When Si (Fd-3m) with Be on 3.12% of the Si sites (1.5×10²¹ cm⁻³) (periodic array of neutral dopants, at the undoped r2SCAN lattice, no spin-orbit coupling) is calculated with TASK on r2SCAN geometries (remark: not checked against measurements), the number of free holes per dopant is 2.